Simulation summary

According to rev-vdW-DF2, CH$_{3}$CNCH$_{3}$* → CH$_{3}$NCCH$_{2}$* + H* on Ru(10-11) (remark: not checked against measurements) has a ΔE of reaction with adsorbates at infinite separation of -0.29 eV.